Computed values

- CaLaPdZn (space group Amm2): r²SCAN density 5.658 g/cm³, mean distance to the nearest neighbour 2.900 Å, lattice constant a 4.292 Å, lattice constant b 4.111 Å, lattice constant c 11.67 Å, mean distance from the Zn site to its 9 nearest neighbours 3.062 Å
- AgCdSn (space group I4mm): r²SCAN density 8.561 g/cm³, mean distance to the nearest neighbour 2.995 Å, lattice constant a 3.176 Å, lattice constant c 13.04 Å, mean distance from the Cd site to its 12 nearest neighbours 3.152 Å
- SSeTa<sub>2</sub>Ti<sub>2</sub> (space group Imma): r²SCAN+D3(BJ) density 8.993 g/cm³, mean distance to the nearest neighbour 2.559 Å, lattice constant a 4.680 Å, lattice constant b 4.686 Å, lattice constant c 19.15 Å, mean distance from Se to its 5 nearest neighbours 2.606 Å
- Br<sub>2</sub>Cl<sub>3</sub>Cs<sub>2</sub>IS (space group Fmm2): r²SCAN density 3.701 g/cm³, mean distance to the nearest neighbour 2.746 Å, lattice constant a 10.83 Å, lattice constant b 10.98 Å, lattice constant c 10.42 Å, mean distance from Cl to its nearest neighbour 2.361 Å
- Sn7S2SeTe4 (space group R3m): r²SCAN density 5.918 g/cm³, mean distance to the nearest neighbour 2.956 Å, lattice constant a 4.346 Å, lattice constant c 76.39 Å, mean distance from the Sn site to its first shell of neighbours 3.103 Å
- KBa2AgBr6 (space group R3): r²SCAN density 3.900 g/cm³, mean distance to the nearest neighbour 3.011 Å, lattice constant a 7.966 Å, lattice constant c 20.94 Å, mean distance from the K site to its 6 nearest neighbours 3.237 Å
- BiO<sub>3</sub>Sc (space group R3c): HSE06 density 7.196 g/cm³, mean distance to the nearest neighbour 2.079 Å, lattice constant a 5.763 Å, lattice constant c 14.54 Å, mean distance from Sc to its 6 nearest neighbours 2.124 Å
- ZnGeS2 (space group R3m): r²SCAN+rVV10 density 4.032 g/cm³, mean distance to the nearest neighbour 2.377 Å, lattice constant a 3.744 Å, lattice constant c 20.57 Å, mean distance from the S site to its first shell of neighbours 2.405 Å
- In<sub>7</sub>Ni<sub>4</sub>Sn (space group P-43m): r²SCAN density 8.185 g/cm³, mean distance to the nearest neighbour 2.659 Å, lattice constant a 6.169 Å, mean distance from Sn to its 4 nearest neighbours 2.635 Å, mean distance from In to its 4 nearest neighbours 2.677 Å
- CuMn<sub>4</sub>Zr (space group F-43m): PBEsol density 8.319 g/cm³, mean distance to the nearest neighbour 2.476 Å, lattice constant a 6.687 Å, mean distance from Mn to its 6 nearest neighbours 2.364 Å
- Ba<sub>2</sub>Lu<sub>2</sub>O<sub>5</sub> (space group P4/mmm): r²SCAN density 7.571 g/cm³, mean distance to the nearest neighbour 2.302 Å, lattice constant a 4.307 Å, lattice constant c 8.331 Å, mean distance from the Lu site to its 5 nearest neighbours 2.154 Å
- CsGeS<sub>2</sub>Te (space group P1): r²SCAN density 3.656 g/cm³, mean distance to the nearest neighbour 2.521 Å, lattice constant a 7.218 Å, lattice constant b 7.497 Å, lattice constant c 7.606 Å, mean distance from the Ge site to its first shell of neighbours 2.450 Å